Calculated properties

Crystal & Symmetry & System & Method & Remark & Result \\
\hline
BeAg2SnTe4 & I-42m & +2.25% shear strain between [100] and [001] & PET-OMAD-S (machine-learned potential) & - & ΔE vs. the undeformed cell 0.971 meV atom⁻¹; tangential stress 0.464 GPa \\
tetragonal K$_2$TlTaSe$_4$ & I$\bar{4}$2m & -3.6% biaxial (001) strain at constant perpendicular cell length & DFT (r2SCAN) & - & ΔE vs. the undeformed cell 12.81 meV atom⁻¹; average in-plane stress (σ$_{xx}$ + σ$_{yy}$)/2 (tensile > 0) -1.945 GPa \\
Ga4Al2P3As3 & P-4m2 & +4.5% uniaxial strain along [100] & DFT-PBEsol & - & ΔE vs. the undeformed cell 15.11 meV atom⁻¹; uniaxial stress (+ tensile, − compressive) 4.908 GPa \\
chalcopyrite silver aluminium sulfide & I$\bar{4}$2d & -2% uniaxial strain parallel to [001] & DFT (r2SCAN) & - & ΔE vs. the undeformed cell 0.869 meV atom⁻¹; uniaxial stress (+ tensile, − compressive) -0.647 GPa \\
Ga2Al3As5 & Cm & -2.4% uniaxial strain along [100], other dimensions held & SevenNet-0 (machine-learned potential) & - & ΔE vs. the undeformed cell 4.956 meV atom⁻¹; uniaxial stress (+ tensile, − compressive) -2.834 GPa \\
rhombohedral ordered CdS$_{0.25}$Se$_{0.5}$Te$_{0.25}$ & R3m & biaxially strained by -1% in the (10$\bar{1}$0) plane & DFT (LDA) & - & ΔE vs. the undeformed cell 1.291 meV atom⁻¹; average in-plane stress (σ$_{xx}$ + σ$_{yy}$)/2 (tensile > 0) -0.744 GPa \\
cubic ordered Mg$_{0.75}$Cd$_{0.25}$S & P$\bar{4}$3m & -0.75% uniaxial strain parallel to [001] & DFT (r2SCAN) & - & ΔE vs. the undeformed cell 0.138 meV atom⁻¹; uniaxial stress (+ tensile, − compressive) -0.223 GPa \\
trigonal Ga$_2$AlPSb$_2$ & P3m1 & biaxially strained by +1% in the (10$\bar{1}$0) plane & HISS & - & ΔE vs. the undeformed cell 2.316 meV atom⁻¹; average in-plane stress (σ$_{xx}$ + σ$_{yy}$)/2 (tensile > 0) 1.423 GPa \\
chalcopyrite cadmium tin arsenide & I$\bar{4}$2d & biaxially strained by -0.5% in the (100) plane & DFT-PBEsol & - & ΔE vs. the undeformed cell 0.296 meV atom⁻¹; average in-plane stress (σ$_{xx}$ + σ$_{yy}$)/2 (tensile > 0) -0.340 GPa \\
hexagonal LuIr & P6$_3$/mmc & -2.4% uniaxial strain parallel to [0001] & DFT-PBEsol & doubtful & ΔE vs. the undeformed cell 4.379 meV atom⁻¹ \\
orthorhombic diboron trisulfide & Cmc2$_1$ & +1% uniaxial strain parallel to [100] & DFT (r2SCAN) & - & ΔE vs. the undeformed cell 0.760 meV atom⁻¹; uniaxial stress (+ tensile, − compressive) 1.673 GPa \\
rhombohedral ordered In$_{0.75}$Al$_{0.25}$As & R3m & ε = +2.4% along [11$\bar{2}$0], all other strain components zero & DFT (r2SCAN) & - & ΔE vs. the undeformed cell 5.124 meV atom⁻¹; uniaxial stress (+ tensile, − compressive) 2.480 GPa \\
cubic nickel disilicide & Fm$\bar{3}$m & biaxially strained by -1.5% in the (110) plane & CHGNet 0.3.0 (machine-learned potential) & - & ΔE vs. the undeformed cell -1.669 meV atom⁻¹; average in-plane stress (σ$_{xx}$ + σ$_{yy}$)/2 (tensile > 0) 0.195 GPa \\
tetragonal CoAlGe & P4/nmm & biaxially strained by -1% in the (110) plane & PET-OMat-S (machine-learned potential) & - & ΔE vs. the undeformed cell 2.199 meV atom⁻¹; average in-plane stress (σ$_{xx}$ + σ$_{yy}$)/2 (tensile > 0) -2.539 GPa \\
tetragonal ordered Mg$_{0.75}$Zn$_{0.25}$O & P4/nmm & biaxially strained by -2.25% in the (001) plane & vdW-DF-cx & - & ΔE vs. the undeformed cell 10.45 meV atom⁻¹; average in-plane stress (σ$_{xx}$ + σ$_{yy}$)/2 (tensile > 0) -8.152 GPa \\
trigonal GST-147 & - & +0.75% uniaxial strain parallel to [11$\bar{2}$0] & r2SCAN+rVV10 & - & ΔE vs. the undeformed cell 0.338 meV atom⁻¹; uniaxial stress (+ tensile, − compressive) 0.458 GPa \\